Computed values

LuZr₃ (#187) by HSE06 → lowest optical phonon at the zone centre (negative if imaginary) 68.08 cm⁻¹
CaLa₂Ir (#160), pressure: 2 GPa by PET-OMat-S (machine-learned potential) (remark: without LO-TO splitting) → highest zone-center phonon frequency 142 cm⁻¹
At₂Cl (#5), same cell size and shape as At₂Br by rVV10 → lowest optical phonon at the zone centre (negative if imaginary) 17.34 cm⁻¹
B19 MoRh, ε_[010] = +2.4%, uniaxial by AM05 → computed band gap 0.0 eV [experiment: unstrained MoRh (phase not stated): band gap 0 eV (a metal, no gap)]